AlPN<sub>2</sub>, ultrathin sheet, biaxial strain ε<sub>∥</sub> = +1.6% by PBE+D4 -> energy relative to the unstrained cell 8.718 meV/atom, mean in-plane stress, positive in tension 4.724 N/m
CdZnSe<sub>2</sub> (R3m), +3% equibiaxial strain in (0001), other strain components zero by Stillinger-Weber (force field) -> energy relative to the unstrained cell 20.95 meV/atom, mean in-plane stress, positive in tension 4.229 GPa
cubic lanthanum aluminium oxide, under uniaxial strain of -3% in the [110] direction by PBE+D3 -> energy relative to the unstrained cell 11.71 meV/atom, uniaxial stress, positive in tension -11.71 GPa
aluminium nitride, under biaxial strain of +1.5% in the (0001) plane by PBE+D3(BJ) -> energy relative to the unstrained cell 6.430 meV/atom, mean in-plane stress, positive in tension 6.446 GPa
rocksalt indium monoantimonide (Fm-3m), uniaxial [111] strain of +1%, laterally clamped by DFT-r2SCAN -> energy relative to the unstrained cell 0.471 meV/atom, uniaxial stress, positive in tension 0.615 GPa
pyrite-type PtP2 (Pa-3), +3% biaxial strain in the (001) plane by DFT-PBEsol -> energy relative to the unstrained cell 38.13 meV/atom, mean in-plane stress, positive in tension 12.47 GPa
cubic CsO<sub>4</sub>Cl, under biaxial strain of +3.6% in the (111) plane by SevenNet-l3i5 (machine-learned potential) -> energy relative to the unstrained cell 2.447 meV/atom, mean in-plane stress, positive in tension 0.480 GPa
Mg<sub>3</sub>CdZn<sub>2</sub>O<sub>6</sub> (Cm), uniaxial [010] strain of +3%, laterally clamped by DFT-PBEsol -> energy relative to the unstrained cell 5.860 meV/atom, uniaxial stress, positive in tension 5.157 GPa
CoNiCu (P3m1), uniaxial [1-100] strain of -3%, laterally clamped by PET-OMat-S (machine-learned potential) -> energy relative to the unstrained cell 10.46 meV/atom, uniaxial stress, positive in tension -10.52 GPa
BaSrZr<sub>2</sub>O<sub>6</sub> (Amm2), under uniaxial strain of +0.75% in the [010] direction by rigid-ion Morse (force field) (remark: doubtful) -> energy relative to the unstrained cell 0.583 meV/atom, uniaxial stress, positive in tension 1.707 GPa
Co9Cu5 (P3m1), -0.8% biaxial strain in the (0001) plane by PET-OMat-S (machine-learned potential) -> energy relative to the unstrained cell 1.740 meV/atom, mean in-plane stress, positive in tension -3.178 GPa
K<sub>2</sub>TaNbO<sub>6</sub> (P4mm), under uniaxial strain of -0.75% in the [100] direction by DFT-PBE -> energy relative to the unstrained cell 0.780 meV/atom, uniaxial stress, positive in tension -2.394 GPa
GeSi<sub>3</sub> (P-6m2), under biaxial strain of +1.5% in the (11-20) plane by Tersoff (force field) -> energy relative to the unstrained cell 5.318 meV/atom, mean in-plane stress, positive in tension 2.695 GPa
W<sub>2</sub>MoO<sub>9</sub> (P-3m1), under uniaxial strain of -1.6% in the [0001] direction by CHGNet 0.3.0 (machine-learned potential) -> energy relative to the unstrained cell 1.499 meV/atom, uniaxial stress, positive in tension -2.079 GPa
YSc<sub>2</sub>InN<sub>4</sub> (R-3m), under biaxial strain of +1% in the (10-10) plane by PET-OMAD-S+D3(BJ) (machine-learned potential) -> energy relative to the unstrained cell 2.848 meV/atom, mean in-plane stress, positive in tension 3.811 GPa
Sn<sub>2</sub>Si<sub>4</sub>C<sub>3</sub>Ge<sub>3</sub> (Cm), under biaxial strain of +1.2% in the (010) plane by DFT-PBEsol -> energy relative to the unstrained cell 3.443 meV/atom, mean in-plane stress, positive in tension 2.449 GPa
CdZnSeTe (Pmm2), under biaxial strain of -0.8% in the (100) plane by Stillinger-Weber (force field) -> energy relative to the unstrained cell 1.005 meV/atom, mean in-plane stress, positive in tension -0.721 GPa
Hg (P6/mmm), +1.6% uniaxial strain along [0001] by DFT-PBE -> energy relative to the unstrained cell 0.463 meV/atom, uniaxial stress, positive in tension 0.308 GPa
Zr<sub>6</sub>FeTe<sub>2</sub> (P-62m), uniaxial [1-100] strain of +3%, laterally clamped by PET-OMat-S (machine-learned potential) -> energy relative to the unstrained cell 9.406 meV/atom, uniaxial stress, positive in tension 4.558 GPa
LaSb<sub>2</sub>As<sub>3</sub> (P-6m2), +1.5% equibiaxial strain in (10-10), other strain components zero by PET-OMAD-S (machine-learned potential) -> energy relative to the unstrained cell 5.062 meV/atom, mean in-plane stress, positive in tension 2.052 GPa
TiWCP (R3m), +2.4% biaxial strain in the (10-10) plane by PET-MAD-S 1.6 (machine-learned potential) -> energy relative to the unstrained cell 16.73 meV/atom, mean in-plane stress, positive in tension 8.411 GPa
MnFe<sub>4</sub>Pt<sub>2</sub>Ni<sub>3</sub> (Pm), under uniaxial strain of +1% in the [010] direction by MACE-MPA-0 (machine-learned potential) -> energy relative to the unstrained cell 0.812 meV/atom, uniaxial stress, positive in tension 2.003 GPa
Hf<sub>4</sub>CN<sub>3</sub> (Cmmm), under uniaxial strain of +1.5% in the [010] direction by DFT-PBEsol (remark: doubtful) -> energy relative to the unstrained cell 4.402 meV/atom
rutile titanium(IV) oxide, under uniaxial strain of -1.5% in the [001] direction by DFT-r2SCAN (remark: doubtful: it includes the strain energy of another functional's geometry) -> energy relative to the unstrained cell 5.071 meV/atom